DFT results

compound  space group  method  result
CsFeO2  #46  r2SCANh  electronic band gap (r2SCANh hybrid meta-GGA) 4.26 eV; offset of the lowest direct bandgap above the fundamental bandgap with the r2SCANh hybrid functional 0.07 eV
KNiO2  #12  r2SCANh  electronic band gap (r2SCANh hybrid meta-GGA) 1.84 eV; offset of the lowest direct bandgap above the fundamental bandgap with the r2SCANh hybrid functional 0.17 eV
chromium(III) arsenate  #109  r2SCANh  electronic band gap (r2SCANh hybrid meta-GGA) 1.63 eV; offset of the lowest direct bandgap above the fundamental bandgap with the r2SCANh hybrid functional 0.66 eV
tephroite (manganese(II) orthosilicate)  -  r2SCANh  electronic band gap (r2SCANh hybrid meta-GGA) 3.40 eV; offset of the lowest direct bandgap above the fundamental bandgap with the r2SCANh hybrid functional 0.00 eV
manganese orthovanadate  #166  r2SCANh  electronic band gap (r2SCANh hybrid meta-GGA) 2.56 eV; offset of the lowest direct bandgap above the fundamental bandgap with the r2SCANh hybrid functional 0.11 eV
NaCuFe2S4  #7  r2SCANh  electronic band gap (r2SCANh hybrid meta-GGA) 1.60 eV
MnTiI5  #12  r2SCANh  electronic band gap (r2SCANh hybrid meta-GGA) 1.85 eV; offset of the lowest direct bandgap above the fundamental bandgap with the r2SCANh hybrid functional 0.00 eV
europium(II) carbonate  #11  r2SCANh  electronic band gap (r2SCANh hybrid meta-GGA) 1.94 eV; offset of the lowest direct bandgap above the fundamental bandgap with the r2SCANh hybrid functional 0.00 eV